DFT results

crystal	space group	case	theory	remark	result	measured
HfSnGe₂O₈	P2/m	-	PBEsol	-	hole effective mass m_h* harmonically averaged over directions 1.511 m0; G_VRH 110.0 GPa; modulus of elasticity (Hill average) 282.3 GPa; polycrystalline Poisson's ratio ν (Hill average) 0.284; longitudinal sound speed in the polycrystalline material 7.084 km s⁻¹	-
ZrZnPb2	P4/mmm	at 1.5 GPa	LDA (VWN)	doubtful	average electron speed at the Fermi level 5.852 10⁵ m/s	-
CoIrPt₈	P4/m	-	rVV10	-	D(E) averaged from about 0.4 eV below to about 0.4 eV above E_F 1.419 states/eV per atom; degree of spin polarisation around E_F -13.86 %; largest local spin magnetic moment μ_spin 2.071 μB; mixing energy relative to CoPt₄ and IrPt₄ in the I4/m structure -5.911 meV per atom	-
In₂ZrTi	P4mm	-	WC	-	D(E) averaged from about 0.2 eV below to about 0.2 eV above E_F 0.880 states/eV per atom; average electron speed at the Fermi level 3.030 10⁵ m/s	-
Ni₂AgCuIn₂	P3m1	(11-20)-plane biaxial strain: -1%	HSEsol	-	D(E) averaged from about 0.2 eV below to about 0.2 eV above E_F 0.323 states/eV per atom; strain energy 1.850 meV per atom; direction-averaged in-plane stress σ_ip (positive for tension) -2.045 GPa	-
TiPd	Pmma	at the lattice parameters of TiAg	PET-OMat-S (machine-learned potential)	-	lowest Γ-point phonon frequency excluding acoustic modes (imaginary reported as negative) 68.28 cm^-1	-
ZrPt₂S₂Se₄	Cm	-	r²SCAN+D3(BJ)	doubtful	hole effective mass m_h* harmonically averaged over directions 0.956 m0	-
Pb2AlTaO6	Fm-3m	-	LDA	-	volume per atom 11.7 Å³ per atom	-
LaHfNbO₆	P-31c	(0001)-plane biaxial strain: +0.5%	PBEsol	-	static dielectric constant 30.9	-
HfCuGe	P6₃/mmc	-	r2SCAN	-	mass density 10.98 g/cm^3; average distance from each atom to its closest neighbor 2.532 Å; lattice constant a 4.088 Å; unit cell dimension c 6.575 Å; average nearest-neighbor distance at the 12-coordinate Hf site 2.876 Å	-
Hf₂GeSiO₈	C2/m	-	HSE06	-	calculated smallest direct gap 3.342 eV	-
SrAlF₆	Fm-3m	at the lattice parameters of CaAlF₆	HSE06	without LO-TO splitting	maximum zone-center phonon frequency (no LO-TO splitting) 686 cm^-1	-
AgAl4	R-3m	-	vdW-DF2	-	volume per atom 17.7 Å³ per atom	-
SrLaNaSSe2	Cmcm	on the lattice of SrLaAgSSe2	SOGGA	-	calculated E_g 1.56 eV	-
SnGeO₄	P2₁/c	-	rigid-ion Morse (force field)	-	largest normal-mode wavenumber at the simulation cell's Brillouin-zone center 858.3 cm^-1; mixing energy relative to SnO₂ and GeO₂ in the Pa-3 structure -30.59 meV per atom	-
stannite copper manganese tin selenide	-	(001)-plane biaxial strain: +1%	r2SCAN	without LO-TO splitting	maximum zone-center phonon frequency (no LO-TO splitting) 222 cm^-1	-
CaZnAl	C2/m	-	PBEsol	-	D(E) averaged from about 0.2 eV below to about 0.2 eV above E_F 0.473 states/eV per atom; G_VRH 35.40 GPa; modulus of elasticity (Hill average) 87.14 GPa; direction-averaged ω_p 4.241 eV; mean ρ_0 × λ over crystal directions 16.43 10⁻¹⁶ Ω m²; polycrystalline Poisson's ratio ν (Hill average) 0.231	-
rhodium tribromide	C2/m	at p = 2 GPa	HSE06+D3	without LO-TO splitting	maximum zone-center phonon frequency (no LO-TO splitting) 277 cm^-1	-
Sc₄Nb₄SnGe₃	I4mm	-	PBEsol	doubtful: the cell and its end members may not have kept one structure	mixing energy relative to ScNbGe and ScNbSn in the P4/nmm structure 15.81 meV per atom	-
BeZn₄Se₂Te₃	Cm	-	r2SCAN	-	lattice constant a 21.44 Å; b-axis lattice constant 4.135 Å; unit cell dimension c 5.836 Å; mass density 5.409 g/cm^3; average distance from each atom to its closest neighbor 2.452 Å; angle β between the conventional lattice vectors a and c 105.7 °	-
Nb2VMn3	P4/mmm	-	HSE06	-	lowest Γ-point phonon frequency excluding acoustic modes (imaginary reported as negative) 118.7 cm^-1	-
NiPt₅Fe₂	I4/mmm	ε_biax = -3.6% in the (001) plane, all other strains zero	EAM (force field)	without LO-TO splitting	maximum zone-center phonon frequency (no LO-TO splitting) 251 cm^-1	-
Ba₄SbICl₄	Cm	+0.5% uniaxial strain parallel to [010]	HSE06	-	calculated E_g 2.29 eV	-
Ti3RuAl2N2	P3m1	-	r2SCAN	-	E_f -0.92 eV atom⁻¹	-
MnAgZnIn	P4mm	-	LDA	doubtful	D(E) averaged from about 0.2 eV below to about 0.2 eV above E_F 0.500 states/eV per atom; degree of spin polarisation around E_F -41.52 %	-
CdZnSeTe	R3m	-	Stillinger-Weber (force field)	-	volume per atom 28.1 Å³ per atom	-
HfCr₂SiC₄	P3m1	-	PBEsol	doubtful: the average over energy may be far from the value at the Fermi level itself, and can even change the other way	D(E) averaged from about 0.2 eV below to about 0.2 eV above E_F 0.488 states/eV per atom	-
In₂CdF₄	I4/mmm	(001)-plane biaxial strain: +3.6%	PBEsol0	-	calculated E_g 2.06 eV	-
CdAlSbSe	R3m	-	MGGAC	-	hole effective mass m_h* harmonically averaged over directions 0.291 m0	-
Y₆TeS₁₂	R-3	-	HSE06	-	E_f -1.77 eV atom⁻¹	-
Mg₂AsP₃	C2	-	RS-DDH	-	calculated E_g 1.81 eV	-
zinc-blende boron monophosphide	F-43m	(110)-plane biaxial strain: -2%	r2SCAN	-	mass density 3.089 g/cm^3; average distance from each atom to its closest neighbor 1.929 Å; shortest P–neighbor distance in the first coordination shell 1.929 Å; longest P–X distance (X = first-shell neighbor) 1.950 Å; perpendicular strain ε_⊥ along the (110) normal 0.507 %	unstrained BP (cubic, F-43m): density = 2.97 g/cm³